DFT results

triclinic Zn3WAs4 [No. 2]; r²SCAN+rVV10; heat of formation -0.1 eV per atom